Calculated properties

We ran r2SCAN+rVV10 on the reaction Ru(C5H5)* + H2 → RuH* + CpH on methylated amorphous SiO2 (a model of SiOCH), with 2.8 Si-CH3 and 1.4 OH per nm², carrying the product of O-H* + RuCp2 → O-Ru(C5H5)* + CpH (slab cell with a surface area of 1.45 nm²) (remark: its electronic state is in doubt; one patch of a glass that a learned potential made; the slab may have a lower form) and found that its d_TS(H–C) of the bond formed in the reaction is 1.10 Å, its d_TS(Ru–H) of the bond formed in the reaction is 1.58 Å, its transition-state distance of the cleaved H-H bond is 3.00 Å, its smallest of the 5 scissile ruthenium–carbon bond distances at the transition state is 2.07 Å, its longest ruthenium–carbon distance in the transition state among the 5 such bonds broken in the reaction is 2.45 Å and its lower bound on the magnitude of the imaginary vibrational frequency at the transition state is 151 cm⁻¹.